Calculated properties

## cristobalite-type germanium(IV) oxide (space group P4_12_12, No. 92), +1.6% biaxial strain in the (100) plane
HSE06 hybrid DFT results
theoretical VBM–CBM gap: 5.54 eV
measured: unstrained GeO2 (rutile, P42/mnm): band gap = 4.68 eV

## UFeAl (space group P-62m)
DFT (PBEsol) results
a-axis lattice constant: 6.426 Å
c-axis lattice parameter: 3.963 Å
calculated density: 11.28 g/cm3
⟨dNN⟩: 2.575 Å
measured: a = 6.672 Å (Fe2P type)